optPBE-vdW predicts that a film, in (010) orientation, of Au$_{5}$Cu (approximately 8 Å in thickness, {11-20}-oriented in the parent hexagonal frame, palladium in place of the outermost gold) has a work function Φ of 5.09 eV.
HISS predicts that the (100) surface of ZrTiSn (I4/mmm) (7.9 Å film) (remark: doubtful) has a work function Φ of 4.11 eV.
r²SCAN gives the (110) face of CrO$_{4}$Y (I4$_{1}$/amd) (10.0-Å-thick slab) a work function Φ of 5.23 eV.
r2SCAN+rVV10 predicts that the (100) face of Fe$_{8}$Zn (I4/mmm) (8.4-Å-thick slab) has a work function Φ of 3.92 eV.
r2SCAN+rVV10 gives the (11-20) face of Cr$_{2}$NRh (R3m) (4.0-Å-thick slab) a work function Φ of 4.29 eV.
GGA-PBEsol gives a film, in (010) orientation, of AgRhSr$_{4}$ (slab thickness of about 14 Å, surface indexed in the ordered cell) a work function Φ of 2.65 eV.
HISS predicts that the (11-20) surface of Ba6IrPt (R-3) (11.4 Å film) has a work function Φ of 2.23 eV.
r²SCAN gives the (100) face of BaCu$_{2}$Si (Pmmn) (8.3-Å-thick slab) a work function Φ of 2.87 eV.